We ran B2GP-PLYP-D3(BJ)//ωB97X-D3(BJ) on gaseous RhCl4⁻ (triplet, anion of: rhodium tetrachloride) and found that its electronic energy of the singlet state with respect to the triplet state is 0.15 eV. We ran rev-vdW-DF2 on BH2Cl adsorbed on Cu(111) and found that its shortest B–Cu bond length between adsorbate and surface is 2.15 Å, its shortest Cl–Cu bond length between adsorbate and surface is 2.48 Å, its max. B-H bond length (adsorbate) is 1.25 Å and its B-Cl bond length of the adsorbed species is 1.85 Å. When the reaction Ga (adatom) + In (top layer) → Ga (top layer) + In (adatom) (incorporation of an adatom) on clean (110) surface of InP (1.47 nm² cell) is calculated with r2SCAN+rVV10, the mean length of the Ga atom's bonds to the host (as an adatom) is 2.85 Å and the mean length of the Ga atom's bonds to the host (in the top layer) is 2.32 Å. When tetragonal ZrNiP2 (space group P4/nmm) (r2SCAN structure) is calculated with HSE06 + Boltzmann transport with a constant mean free path (remark: the same calculation in r2SCAN missed its lab check; a component's sign depends on the scattering that is assumed; so anisotropic that a polycrystal's value can lie far from the mean), the ordinary low-field Hall coefficient RH for B ∥ a at 295 K (negative for electrons) is -0.939 ×10⁻¹⁰ m³/C, the ordinary Hall coefficient R0 in the low-field limit (T = 295 K, H ∥ c, negative for electrons) is -3.76 ×10⁻¹⁰ m³/C and the ordinary Hall coefficient R0 in the weak-field limit at 295 K, averaged over directions (negative for electron-like carriers) is -1.88 ×10⁻¹⁰ m³/C. We ran PBEsol on HSE06 geometries on a defect pair of the oxygen self-interstitial and silicon on the gallium site in monoclinic InGaZnO4 (space group P2/m) (Ga and Zn ordered in rows, charge 0, spin 1/2, about C1 symmetry) (remark: this charge is never the stable one) and found that its total net spin on gallium atoms is 0.00 electrons, its total net spin on indium atoms is 0.00 electrons, its total net spin on oxygen atoms is 0.98 electrons, its total net spin on silicon atoms is -0.01 electrons and its total net spin on zinc atoms is 0.03 electrons. When the reaction C2H5O* + H2 → EtOH + H* at a full inhibitor layer of ethanol (bound by EtOH → C2H5O* + ½ H2; 6.7 per nm²) on TiN(100) (clean surface) (1.78 nm² cell, gas at 10 Pa) is calculated with transition-state theory on optB88-vdW//r2SCAN+rVV10 (remark: r2SCAN+rVV10 missed its lab check on layers' densities and losses; with estimated vibrations), the log10 of the first-order rate constant for reaction of the adsorbed species, in s⁻¹, at 250 °C is 8.0. We ran harmonic transition-state theory on rev-vdW-DF2 on decomposition of adsorbed CH3C(C)CH to adsorbed CH3CC and adsorbed CH on the W(110) surface (remark: this method missed its lab check on barriers) and found that its base-10 logarithm of the forward reaction rate constant in s⁻¹ at 200 °C is 8.7, its base-10 logarithm of the forward reaction rate constant in s⁻¹ at 300 °C is 9.4, its base-10 logarithm of the forward reaction rate constant in s⁻¹ at 400 °C is 9.9 and its log10 of the reverse reaction rate per site in s⁻¹ at unit coverages and 300 °C is -1.7. We ran RPBE on r2SCAN geometries on the generalized stacking fault at half of the 1/6[11-2] displacement on (111) in a random fcc Cu0.917Pt0.083 alloy (without segregation) (remark: not checked against measurements) and found that its E_GSF is 158 mJ/m². We ran RPBE on the fcc Al(111) / 3.2 O atoms per nm² / fcc Al(111) junction (listed from the bottom up, close-packed rows parallel, the two leads aligned) (remark: the same calculation in r2SCAN missed its lab check; an idealized interface) and found that its work of separation for the easiest cleavage plane is 1.09 J m⁻². We ran r2SCAN + dilute-defect thermodynamics on Ta2Si (space group I4/mcm) (0.2 at.% excess Ta) (remark: this method missed its lab check on diffusion in compounds; a lower path may exist) and found that its total effective activation energy Qc for diffusion parallel to the c axis by the Si antisite/vacancy defect pair at 300 °C, sum of formation and migration terms is 12.34 eV. When an isolated neutral K–Tc atom pair (lowest electronic state found, head-on collision, by centre-of-mass energy) is calculated with scalar-relativistic MP2 (remark: not checked against measurements), the minimum internuclear distance at a collision energy of 3 eV is 1.915 Å, the minimum internuclear distance at a collision energy of 10 eV is 1.585 Å, the minimum internuclear distance at a collision energy of 30 eV is 1.326 Å, the minimum internuclear distance at a collision energy of 100 eV is 1.038 Å, the minimum internuclear distance at a collision energy of 300 eV is 0.806 Å and the minimum internuclear distance at a collision energy of 1000 eV is 0.568 Å. When breakdown of CHCHCCCHCHCC already adsorbed on Al/Ir-terminated IrAl(110) into CCCHCHCC* and C2H2* is calculated with optB88-vdW//rev-vdW-DF2 (remark: not checked against measurements), the reaction energy with each species adsorbed separately is 0.12 eV. We ran one-shot HSE06 on r2SCAN+rVV10 orbitals and geometries on a free-standing (101) slab of polar orthorhombic (Pca21) ZrO2 with 8 cation layers (polar axis c, with 2 H2O taken up on each face per 37 Å² cell) (remark: not checked against measurements; it may have no barrier to the lower form; sensitive to the arrangement of H; only metastable; the k-mesh can miss a band edge) and found that its ionization energy at the positive polar face is 4.81 eV, its ionization potential of the negatively polarized surface is 6.76 eV, its P+ surface electron affinity is 0.59 eV, its electron affinity (EA) on the face with negative polarisation charge is 2.54 eV and its calculated band gap (counting any surface states) is 4.2 eV. When an O atom (bonded to 1 Ga and 2 Zn; 2.94 Å from the defect) at an O vacancy (charge +2; the missing O was bonded to 2 Ga and 2 Zn; nearest metals Zn at 2.4 Å, Ga at 2.4 Å, Zn at 2.5 Å, Ga at 3.0 Å and Zn at 3.1 Å) in amorphous phase of In-Ga-Zn-O with 1:3:6 cation stoichiometry is calculated with r²SCAN (remark: not checked against measurements; a learned potential made the glass; without the cell's charged background, about 0.2 eV higher per unit of positive charge; with the core hole its sign may differ), the initial-state O 1s core-level binding energy shift relative to the O average in the defect-free film is 0.63 eV and the ΔEB(O 1s, initial state) with respect to the same site in the defect-free cell is 0.56 eV. When PtOBr2⁻(g) → PtOBr⁻(g) + Br(g) is calculated with ωB97M-V//ωB97X-D3(BJ) (remark: not checked against measurements), the ΔE_diss(0 K) is 1.93 eV. When copper on the tellurium site in paratellurite (TeO2) is calculated with HSE (remark: this charge state isn't settled), the d_min(Cu–O), q = +2 is 1.89 Å, the Cu dopant offset from the lattice site at q = +2 is 0.69 Å, the d_min(Cu–O), q = -2 is 1.90 Å, the Cu dopant offset from the lattice site at q = -2 is 0.49 Å, the d_min(Cu–O), q = -3 is 1.91 Å and the Cu dopant offset from the lattice site at q = -3 is 0.75 Å. When one added water molecule (whole or as two hydroxyls) in amorphous In-Ga oxide (In:Ga = 1:5) (at a site beside a void where it rests at charge 0 as two hydroxyls, with O bonded to Ga at 1.88 Å, Ga at 1.90 Å, and O bonded to Ga at 1.96 Å, Ga at 2.10 Å) is calculated with DD-PBE0 (remark: a learned potential made the glass; not checked against measurements, and a related check on crystals missed; one site in one model), the energy of two hydroxyls relative to the intact molecule is -0.32 eV. When wurtzite ZnO with Y on 8.33% of the cation sites and compensating vacancies on 4.17% of the cation sites (stress-free, one quasi-random Zn42Y4O48 cell, single domain) is calculated with GGA-PBEsol (remark: the same calculation in r2SCAN+rVV10 missed its lab check; functionals disagree widely), the film piezoelectric modulus d33,f under substrate clamping, along c is 5.67 pm/V. We ran PBE0-D3(BJ)//ωB97X-D3(BJ) on F atom loss from gaseous PH2F to form PH2 (remark: not checked against measurements) and found that its dissociation energy at 0 K is 4.58 eV. We ran rev-vdW-DF2//r2SCAN+rVV10 on CHF3 adsorbed on a free sheet of graphene (coverage 0.77 per nm², intact) (remark: not checked against measurements) and found that its adsorption energy, negative when adsorption is favourable is -0.18 eV. We ran GGA-PBEsol on O at the symmetric tilt GB in hcp Ru with boundary plane (11-22) and tilt axis [1-100] (1.06 solute atoms per nm²) (remark: the same calculation in r2SCAN missed its lab check) and found that its minimum segregation energy over all sites, relative to the most stable bulk Ru site (negative if bound) is -0.70 eV. We ran GGA-PBEsol on the band of the torsion of OH bonded to Hf (the lower in wavenumber of 2 such; one mode per cell) at the reacting site after the step O-H* + HfI4 → O-HfI3* + HI on hydroxylated monoclinic HfO2(-111) with terminal and bridging OH densities of 2.3 and 2.3 nm⁻² respectively (1.3 nm² cell) (remark: such values missed their lab check in r2SCAN+rVV10; the product may have lower forms; less sure, as it couples to atoms that were held) and found that its harmonic frequency is 451 cm-1. When P substituting for Al at the Σ11 (113)[1-10] symmetric tilt grain boundary in L12 Al3Sc (1.81 solute atoms per nm²) is calculated with LAK + Landauer transport (remark: the same calculation in r2SCAN missed its lab check on pure metals' clean boundaries; may not be converged), the ΔγGB (specific resistance change from the clean GB) is -0.050 fΩ m², the ASR (area-specific resistance) is 1.73 fΩ m², the average electron reflection coefficient is 49.7 % and the Landauer conductance per unit cross-sectional area is 0.2873 ×10¹⁵ S/m². When a single Ni adatom on θ-TaN(0001), with a full layer of NH in the places of the next N is calculated with rev-vdW-DF2 (remark: the same calculation in r2SCAN+rVV10 missed its lab check on barriers; an idealized termination), the adatom migration barrier for hopping in the most favorable direction is 0.721 eV.